A surface Zn atom (bonded to 4 O; 1.3 Å below the adsorbate-free surface's top heavy atom; one of 4 alike) beside intact adsorbed C2H4 on hydroxyl-covered wurtzite-type ZnO(0001) bearing 5.6 bridge-bonded OH groups per square nanometer (0.92 nm⁻² coverage) was studied in r²SCAN ΔSCF on r²SCAN+rVV10 geometries (remark: the slab has an unscreened polarization field; the slab's own field lowers the top's lines by roughly 0.2 eV against the substrate's; a bond of the surface opens), where its Zn 2p3/2 core-level shift with respect to the substrate line equals 0.41 eV and its Zn 2p3/2 initial-state shift vs. the substrate line equals 0.22 eV.